First-principles data

Task: estimate the r²SCAN result for LaMo6Se8 (R-3).
Answer: net magnetization 0.0 μB per atom